- AgV2O5 (Pnma): r2SCAN+U crystal density 4.36 g/cc, energy relative to competing phases 11 meV/atom
- Al1 Bi1 K1 (C2/m): r²SCAN crystal density 4.37 g/cc, energy relative to competing phases 65 meV/atom, cohesive energy (E_coh) 2.54 eV/atom
- Fe1 In1 O4 Zn1 (P-6m2): r2SCAN+U maximum local magnetic moment 3.83 μ_B, magnetic polarization J 0.00 T, ferromagnetic stabilization energy relative to the lowest competing magnetic order -198 meV per magnetic atom
- Al1 Ga2 Ho4 Si2 (Cm): r²SCAN (remark: 4f moments left out) magnetic moment 0.00 μ_B/atom
- Ga3 Ge2 (P222_1): r²SCAN crystal density 5.51 g/cc, energy relative to competing phases 46 meV/atom, cohesive energy (E_coh) 3.21 eV/atom, Fermi-level density of states 0.22 per eV per atom
- Mg5 Ni2 O8 (I4/mmm): r2SCAN+U maximum local magnetic moment 1.52 μ_B, magnetic polarization J 0.29 T, unsigned degree of spin polarisation at EF 58 %, ferromagnetic stabilization energy relative to the lowest competing magnetic order 42 meV per magnetic atom
- TaOsIr (I41/amd), along: 1 1 0: r²SCAN ideal tensile strength 31.9 GPa, tensile strain at maximum stress 16 %
- Si1 Ta1 (P2_13): r²SCAN magnetic moment 0.00 μ_B/atom
- Mn1 O4 Rh1 (I4_1md): HSE06 calculated energy band gap 1.38 eV
- BaCl2 (I41/amd), (213) surface: r2SCAN+rVV10 (remark: perhaps lowered by a distortion) specific surface energy 0.26 J/m2
- B2 O3 (Pbcn): r²SCAN incompressibility 164 GPa [experimental value: B2 O3 (amorphous): bulk modulus = 13 GPa (adiabatic)]
- Be1 Hg1 Se2 (I-42d): r2SCAN+rVV10 crystal density 6.92 g/cc, energy relative to competing phases 31 meV/atom, cohesive energy (E_coh) 3.08 eV/atom
- NiPd3Si4 (P21/m), (10-2) surface, no spin: r²SCAN work function 4.75 eV
- Al6 Cr1 Fe1 Hf3 Zr1 (R3m): PBEsol+DMFT at 600 K with a fixed double counting proportion of states on the magnetic ions at the poorer edge of the DMFT band gap, defined as 0 if the gap is absent or set by a broad band 0.00 %
- Ni1 S6 Sb2 Sn1 (P2_1/c): r2SCAN+rVV10 magnetic moment 0.00 μ_B/atom
- Ga2 Te3 (Imm2): r²SCAN shear elastic modulus 17 GPa, E 42 GPa
- Cr2 Si2 Y1 (I4/mmm): r²SCAN maximum local magnetic moment 2.89 μ_B, magnetic polarization J 0.00 T, unsigned degree of spin polarisation at EF 0.00 %, ferromagnetic stabilization energy relative to the lowest competing magnetic order -331 meV per magnetic atom
- Cd5 F2 H7 Mn1 O11 (P3m1): r2SCAN+rVV10 average volume per atom 13.3 Å3/atom
- HfTa2O7 (Pnma): r2SCAN+rVV10 formation energy per atom -3.33 eV/atom
- Fe2 W1 (P6_3/mmc): r²SCAN shear elastic modulus 120 GPa, E 307 GPa
- Ca1 Ir1 La2 O6 (C2/m): r²SCAN formation energy per atom -2.75 eV/atom
- Ba1 O7 Te2 (C2/c): DD-RSH-CAM with spin-orbit coupling calculated DD-RSH-CAM minimum direct gap minus fundamental gap 0.03 eV
- Ba3 C1 S1 (P-1), compare: mixture: LDA calculated Kohn–Sham gap in the local-density approximation (LDA) 0.00 eV
- FeAl15C12 (R3m): r²SCAN average volume per atom 11.5 Å3/atom